Formula & Symmetry & Method & Wavelength (dip in reflectance) [nm] & Reflectance (dip in reflectance) [%] \\
\hline
La3Mg4Pd4 & Immm & DFT (r2SCAN) & 410 & 46 \\